Simulation summary

amorphous Si$_3$N$_4$ with 4.3×10¹⁴ cm⁻² NH$_2$ and 4.3×10¹⁴ cm⁻² NH, (1-ethyl-1,4-cyclohexadiene)(ethylbenzene)ruthenium adsorbed on a full inhibitor layer of acetic acid (bound by AcOH + NH2* → C2H3O2* + NH3; 4.3 per nm²), A = 1.16 nm² per cell by HSE06-D3(BJ)//r2SCAN+rVV10 (remark: not checked against measurements; crowded by its periodic images; one patch of a glass that a learned potential made; the slab has a lower form) -> molecular adsorption energy (negative if bound) -0.96 eV
methylated amorphous SiO$_2$ with 2.8 × 10¹⁴ Si-CH$_3$/cm² and 1.4 × 10¹⁴ OH/cm² (SiOCH model), bis(cyclopentadienyl)cobalt adsorbed on a full inhibitor layer of bis(dimethylamino)dimethylsilane (bound by SiMe2(NMe2)2 + H* → SiC4H12N* + C2H7N; 0.7 per nm²), A = 1.45 nm² per cell by rev-vdW-DF2//r2SCAN+rVV10 (remark: not checked against measurements; one patch of a glass that a learned potential made; the slab may have a lower form) -> molecular adsorption energy (negative if bound) -0.57 eV
clean W(110) surface, tris(dimethylamino)silane adsorbed on a full inhibitor layer of (dimethylamino)trimethylsilane (bound by SiMe3(NMe2) → SiC5H14N* + ½ H2; 2.0 per nm²), less one molecule per cell,, A = 1.48 nm² per cell by optB88-vdW//r2SCAN+rVV10 (remark: not checked against measurements) -> molecular adsorption energy (negative if bound) -1.41 eV